With r2SCAN, we obtain for Ag1 Ba1 Mg1 (100) in I4/mmm (11.8 Å thin film) a work function of 2.83 eV.
With HSE06, we obtain for a neutral S vacancy in Ga1 S1 in Pnnm (64-atom supercell, S-rich conditions) (remark: doubtful: it includes the strain energy of another functional's geometry) a formation energy of 2.86 eV.
With r2SCAN, we obtain for Ba5 Mg1 Sr4 (101) in P4/mmm (17.2 Å thin film) a work function of 2.40 eV.
With vdW-DF2, we obtain for a neutral native N interstitial in ordered Sc₀.₂In₀.₈N in Cm (periodic cell with 30 atoms) a net spin moment of the cell of 1 μB and a largest spin moment on one atom of 0.457 μB.
Calculations on the (010) surface of Ge3O4 in Pbam (16.7 Å film) with r2SCAN yield an electron affinity of 3.85 eV.
Calculations on the (100) surface plane of stishovite (SiO₂) in P4₂/mnm (4.2 Å thin film) with r2SCAN yield an ionization potential of 9.31 eV. In the lab, SiO2 (amorphous) shows an ionisation energy of 9.4 eV.
Calculations on H4 N2 Sr1 in I4₁/amd with WC yield a computed smallest direct gap of 2.487 eV.
With HSE06, we obtain for the (10-11) surface of Co2CuSn4 in R-3m (3.5 Å film) a work function of 4.27 eV.
With r2SCAN, we obtain for a (101̄0) surface slab of Pd2 Sc1 Sn1 (around 12 Å in thickness, indices relative to the ordered structure's axes, outermost Pd exchanged for Ni) a density of states within about 0.2 eV of the Fermi level of 0.586 states/eV per atom.
Calculations on a Cl-for-Se substitution in Mo1 Nb1 S3 Se1 in P1 (1 out of 6) with r2SCAN+D3(BJ) yield a substitution energy of -1.18 eV.
Calculations on Pt1 S1 Sc6 Se1 in P6̄ with r2SCAN yield a volume of 19.6 Å³ per atom.
Calculations on a sheet of HfPt3Se8 in C2/m (1 layer) with LDA yield an ionization potential of 5.39 eV.
Calculations on a Ga-for-Fe substitution in tetragonal Fe₂B (1 out of 16) with r2SCAN yield a lattice constant a of 5.114 Å, a lattice constant c of 4.228 Å, a mean distance from the doped site to its 15 nearest neighbours of 2.540 Å and a change in volume per atom of 0.763 %.
With BEEF-vdW, we obtain for IrRh2Co5 in I4/mmm (remark: doubtful: it includes the strain energy of another functional's geometry) a formation energy of 0.06 eV per atom.
Calculations on a neutral Ta vacancy in TaWMo2 in P4/mmm (32-atom cell, from the pure elements) with r2SCAN yield a formation energy of 5.08 eV.
With r2SCAN, we obtain for a neutral Cl vacancy (site 1 of 2) in Cl3 I1 Pd1 Rb2 in Amm2 (28 atoms per supercell, pure elements as reference) a formation energy of 2.58 eV.
Calculations on Nb substituting for Mg (3-fold site) in Mg3BN3 in P63/mmc (1 in 24) with PBEsol+SOC (remark: doubtful: the moment doesn't fit the electron count, so bands are partly filled on this k-mesh) yield a net spin moment of the cell of 2.013 μB, a largest spin moment on one atom of 1.071 μB and a largest orbital moment on one atom, in size of 0.005 μB.
With LDA, we obtain for a neutral native In interstitial in ordered In₀.₂₅Ga₀.₇₅As in Pm (32 atoms per supercell, pure elements as reference) (remark: doubtful: it includes the strain energy of another functional's geometry) a formation energy of 1.98 eV.
Calculations on ordered RbKCdSn₀.₅Si₀.₅ in Amm2 with PET-OMat-S (machine-learned potential) yield a shear modulus (Hill average) of 6.65 GPa, a Young's modulus (Hill average) of 17.03 GPa, a highest zone-centre vibration of the computed cell of 275.9 cm⁻¹, an energy of mixing from RbKCdSn and RbKCdSi in the Amm2 structure of 0.302 meV/atom, a Poisson's ratio (Hill average) of 0.280 and a longitudinal speed of sound in a polycrystal of 2.559 km/s.
With r2SCAN+SOC, we obtain for the (110) surface of CaLaS2 in P4/mmm (8.6 Å film) a surface energy of 0.59 J/m².
With r2SCAN, we obtain for Ga2SiTe in I-42d an elastic constant C33 of 92.73 GPa, an elastic constant C44 of 44.76 GPa, a Poisson's ratio (Hill average) of 0.243, a longitudinal speed of sound in a polycrystal of 4.695 km/s, a transverse speed of sound in a polycrystal of 2.737 km/s and an elastic Debye temperature of 306.0 K.
Calculations on Hg2 S1 Te2 Zn1 (100) in I4̄m2 (10.9 Å thin film) with HSEsol (remark: doubtful: it includes the strain energy of another functional's geometry) yield a surface energy of 0.23 J/m².
Calculations on a two-dimensional structure of Br1 H4 P1 in P4/nmm (2 layers thick) with PBEsol+D3(BJ) yield a computed smallest direct gap of 4.120 eV.
Calculations on ordered In₀.₅Ga₀.₅S (010) in P2₁/m (11.0 Å thin film) with rVV10 yield an ionization potential of 5.01 eV.